Simulation summary

According to r2SCAN+U, MnTcO3 (R3, #146) has an atomic volume of 11.4 Å3/atom.